RbBSe3 (P21/c), (001) surface, 5.9 Å film by PET-OMat-S (machine-learned potential) => surface energy 0.15 J/m2
Ag2PdSn (Pmmn), (100) surface, 9.3 Å film by PET-MAD-S 1.6 (machine-learned potential) => surface energy 0.87 J/m2
Ru₂NbTi (Fm3̄m, #225), (110) face, 4.4 Å thick layer by PET-OMAD-S (machine-learned potential) => surface energy 2.11 J/m2
GaAu (Pnma, #62), (100) face, 15.5 Å thick layer by PET-MAD-S 1.6 (machine-learned potential) => surface energy 0.90 J/m2